Simulation summary

trigonal CsAlMo2O8 [#164]; HSE06; formation energy -2.30 eV/atom
trigonal As2O3 [#164]; PBE; formation energy -0.60 eV/atom [experiment: As2O3 (claudetite (monoclinic), P21/c): formation enthalpy = -654.8 kJ/mol]
tetragonal Ba7Co2O10 [#139]; r2SCAN; volume 17.8 Å³/atom
trigonal YAlCl6 [#149]; r2SCAN+rVV10; magnetic moment 0.00 μB/atom